Simulation summary

According to r2SCAN+rVV10, Na2LiScBr6 (R3) has a hole mass (in the ab plane) of 3.6 m_e and a hole mass (along c) of 1.0 m_e.